Computed values

With HSE03, we obtain for Sc4ZrRh5 (110) (space group P4/mmm) (9.0 Å thick) a work function of 4.02 eV.